Simulation summary

Formula  Symmetry  System  Functional  Remark  net spin moment [μB per atom]
MgCuZn2O4  Pmm2  -  r2SCAN-L  -  0.12
SrRuTeO6  P312  -0.8% uniaxial strain along [0001]  r²SCAN  -  0.22
MnTlAl2  I4/mmm  -  LDA+SOC  not the ground state  0.64
FeCo2AlC  P4/mmm  -2% equibiaxial strain in (100)  WC  -  0.21
BeMn3Se4  R3m  -  r²SCAN  not the ground state  1.88
MgV2Br6  C2/m  -  HISS  not the ground state  0.67
Ba2IrPdO6  Fm-3m  on the lattice of Ba2IrNiO6  GGA-PBEsol  -  0.31
ScSbCo2O6  R3  -  SCAN+rVV10  not the ground state  0.60
FeMn4  I4/m  P = 12 GPa  optB86b-vdW  -  0.00
MnFe2Al3  P4/mmm  P = 12 GPa  GGA-PBEsol  -  0.51
Ti2AgIn  P4/mmm  -  r²SCAN  -  0.58
Sc2MnNbO7  Cm  -  HSE  -  0.36
Zr3MnO  Pm-3m  [110] axis strained uniaxially by -3%  r2SCAN+rVV10  -  0.55
RhPd  P-6m2  at the lattice parameters of PtPd  LDA  -  0.00
MgBeCu2F8  P-1  -  BEEF-vdW  -  0.17
Fe5Ir  C2/m  -  GGA-PBEsol  -  2.12
MoRu  Pm-3m  -  r²SCAN  -  0.63
TiNi3  Pm-3m  on the lattice of TiRh3  LDA  -  0.00
Ti2Co  I4/mmm  at 8 GPa  optB88-vdW  -  0.01
TaVIr2O8  Immm  -1% equibiaxial strain in (001)  AM05  -  0.07
manganese(II) oxide (MnO)  P42/mmc  -  r²SCAN  not the ground state  1.92
InNiF6  R-3  [0001] axis strained uniaxially by +1.5%  r²SCAN  -  0.38
MnAuF6  R-3  -  r²SCAN  -  0.25
CrCu2Pd  P4/mmm  -  LDA+SOC  -  1.01